Computed values

Task: estimate the r²SCAN result for an isolated [100] wire in vacuum, 1.15 nm in diameter, of tetragonal ZrAl3 in I4/mmm (D0₂₃ structure, repeat unit Al18Zr6 (24 atoms)) (remark: not checked against measurements; magnetic here, unlike the bulk, perhaps spuriously).
Answer: energy per atom relative to the bulk crystal at 0 K 0.743 eV per atom and excess energy per unit nominal surface area at 0 K 1.98 J/m²

Task: estimate the PBEsol on rescaled r2SCAN geometries result for a free-standing 0.65 nm thick (111) film of HfN in Fm-3m (5 atomic layers, both faces Hf-terminated) (remark: not checked against measurements).
Answer: formation energy per atom relative to the bulk compound at 0 K (chemical potential of excess atoms taken from hafnium metal) 0.497 eV per atom and E_excess/A_nominal at 0 K (surplus atoms vs. metallic Hf) 2.28 J/m²